Crystal & Space group & Case & Functional & Result \\
\hline
Ba5Si2N6 & P212121 & N self-interstitial, in equilibrium with the phases into which the crystal would decompose & r2SCAN with HSE06 band edges & energy of formation for net charge +1 with the electron chemical potential at the VBM 0.63 eV; energy of formation for net charge 0 with the electron chemical potential at the VBM 1.49 eV \\
C14H14Cl2HgN2O & P-1 & - & r2SCAN+rVV10 shifted to the HSE06 gap & Abbe number V_d 5.7 \\
AgCuIn2Se4 & I-4 & holes & HSE06 with spin–orbit coupling & maximum PF/τ at 300 K with a Seebeck coefficient of at least 100 μV/K in magnitude 7.1 ×10¹⁰ W/(m K² s) \\
PdAuF5 & P-1 & - & DFT-r2SCAN & electric field gradient (EFG) V_zz at gold nuclei -17.6 ×10²¹ V/m²; EFG asymmetry (Au) 0.10; modulus of the gold nuclear quadrupole coupling e²Qq/h 233 MHz; position of the highest-frequency peak in the gold NQR spectrum 117 MHz \\
beta-Li2TiO3 & C2/c & - & DFT-r2SCAN & phonon entropy S_ph(50 K) 2.4 J/(mol K) \\
Ni7Ge & Fm-3m & - & DFT-r2SCAN & ħω of the lowest plasmon 13.86 eV \\
ZrP2S6 & P42/m & electron transport & HSE06 with spin–orbit coupling & peak thermoelectric power factor per relaxation time at 300 K 3.9 ×10¹⁰ W/(m K² s) \\
Pb(OH)Br & Pnma & - & DFT-r2SCAN & effective mass of the electron polaron 2.4 m₀ \\
GaAl2N3 & Cc & Ga-site Fe, in the growth that favours it most & r2SCAN with HSE06 band edges & energy of formation for net charge +3 with the electron chemical potential at the VBM 0.15 eV; energy of formation for net charge +2 with the electron chemical potential at the VBM 0.11 eV; energy of formation for net charge +1 with the electron chemical potential at the VBM 0.48 eV \\
AgCu2PSe4 & I-42m & Se-site As & DFT-HSE06 & trap level E_t − E_v (-/0) 0.58 eV; trap depth E_c − E_t (-/0) 0.67 eV \\
LuTa6Cl18 & R-3 & - & r2SCAN+rVV10 & SOC-corrected cohesive energy 4.76 eV atom⁻¹ \\
MgRu2O6 & P321 & - & DFT-r2SCAN & √⟨u²⟩ per Cartesian component for Mg at 298 K 0.066 Å; √⟨u²⟩ per Cartesian component for Ru at 298 K 0.048 Å; √⟨u²⟩ per Cartesian component for O at 298 K 0.066 Å \\